Computed values

DFT-PBE gives an atomically thin sheet of GeSb<sub>2</sub>STe<sub>3</sub> (-1.5% in-plane uniaxial strain perpendicular to the shortest lattice vector) (remark: doubtful) a CBM depth below vacuum of 4.44 eV. PW91 gives an atomically thin sheet of Mo<sub>3</sub>S<sub>4</sub>Se<sub>2</sub> (remark: doubtful) a CBM depth below vacuum of 4.43 eV. rev-vdW-DF2 predicts that an atomically thin sheet of GeInSbSe<sub>4</sub> (cell parameters taken from GeBiSbSe<sub>4</sub>) (remark: doubtful) has a CBM depth below vacuum of 5.41 eV. DFT-PBE predicts that an atomically thin sheet of ordered BiSbSe<sub>1.5</sub>Te<sub>0.5</sub>S (remark: doubtful) has a CBM depth below vacuum of 5.04 eV. PBE+D2 gives an atomically thin sheet of TiMnCl<sub>6</sub> (in-plane strain: +1.2%, biaxial) a CBM depth below vacuum of 5.62 eV. DFT-PBEsol predicts that a sheet of Hf2Se3S (+0.8% uniaxial strain along a shortest lattice vector) has a CBM depth below vacuum of 5.11 eV. DFT-HSE06 predicts that an atomically thin sheet of BiSbSe<sub>3</sub> (remark: doubtful) has a CBM depth below vacuum of 5.02 eV. DFT-r2SCAN predicts that an atomically thin sheet of HfSeTe (in-plane strain: +1%, biaxial) has a CBM depth below vacuum of 4.68 eV. DFT-r2SCAN predicts that an atomically thin sheet of Sn<sub>3</sub>ZnO<sub>4</sub> (remark: doubtful) has a CBM depth below vacuum of 2.66 eV. DFT-PBE predicts that an atomically thin sheet of PbSeO<sub>3</sub> has a CBM depth below vacuum of 1.86 eV. HSE06@PBE predicts that a sheet of BiSbS3 (-0.75% uniaxial strain in its plane, at right angles to a shortest lattice vector) (remark: doubtful) has a CBM depth below vacuum of 4.92 eV. DFT (LDA) gives an atomically thin sheet of BiAsSTe<sub>2</sub> (remark: doubtful) a CBM depth below vacuum of 4.36 eV. SCAN gives an atomically thin sheet of SnTe a CBM depth below vacuum of 3.35 eV. DFT-PBEsol predicts that an atomically thin sheet of ordered Hf<sub>0.5</sub>Zr<sub>0.5</sub>Se<sub>2</sub> has a CBM depth below vacuum of 5.16 eV. DFT-PBE gives a sheet of WMoS4 (+2% biaxial strain in its plane) a CBM depth below vacuum of 4.41 eV. DFT-PBEsol gives a sheet of NaSbBr4 (on the lattice of AgSbBr4) a CBM depth below vacuum of 4.63 eV. PBEsol+U gives an atomically thin sheet of CuCl<sub>2</sub> (remark: doubtful: it relaxed to a cell whose proportions differ from the given one's by over 8%) a CBM depth below vacuum of 6.04 eV. DFT (LDA) gives an atomically thin sheet of ordered Sb<sub>2</sub>S<sub>1.5</sub>Se<sub>0.5</sub>Te (remark: doubtful) a CBM depth below vacuum of 4.64 eV. PBE+D3 predicts that a sheet of CdPbO2 (-2% biaxial strain in its plane) (remark: doubtful) has a CBM depth below vacuum of 2.50 eV. DFT-PBE gives a sheet of HgZnI4 (remark: doubtful: it relaxed to a cell whose proportions differ from the given one's by over 8%) a CBM depth below vacuum of 4.24 eV. revPBE gives a sheet of TlGaTe2 (+0.75% uniaxial strain in its plane, at right angles to a shortest lattice vector) (remark: doubtful) a CBM depth below vacuum of 3.90 eV. DFT-r2SCAN gives a sheet of MoSSe (-3% biaxial strain in its plane) a CBM depth below vacuum of 3.91 eV. PBE+SOC predicts that an atomically thin sheet of MoS<sub>2</sub> has a CBM depth below vacuum of 4.15 eV. HSE06@PBE predicts that a sheet of Bi2Te3 has a CBM depth below vacuum of 4.17 eV. DFT-PBEsol predicts that an atomically thin sheet of Re<sub>3</sub>Te<sub>2</sub>Se<sub>2</sub>Br (in-plane strain: +1%, biaxial) has a CBM depth below vacuum of 5.03 eV. DFT-PBE gives an atomically thin sheet of Sb<sub>2</sub>Se<sub>2</sub>Te (remark: doubtful) a CBM depth below vacuum of 4.69 eV. HSE03 predicts that an atomically thin sheet of WTeSe (in-plane strain: +2.25%, biaxial) has a CBM depth below vacuum of 3.62 eV. DFT (LDA) gives an atomically thin sheet of GePH<sub>6</sub>F (remark: doubtful) a CBM depth below vacuum of 3.13 eV. DFT-PBE predicts that an atomically thin sheet of InSbSeTe<sub>2</sub> (remark: doubtful) has a CBM depth below vacuum of 4.99 eV. DFT-r2SCAN gives a 2D sheet of aluminium trichloride (in-plane strain: +2%, biaxial) a CBM depth below vacuum of 2.14 eV. DFT (LDA) gives an atomically thin sheet of Sb<sub>3</sub>InSe<sub>2</sub>Te<sub>4</sub> (+0.75% in-plane uniaxial strain perpendicular to the shortest lattice vector) (remark: doubtful) a CBM depth below vacuum of 4.79 eV. DFT-r2SCAN gives an atomically thin sheet of SnI<sub>2</sub> a CBM depth below vacuum of 3.62 eV.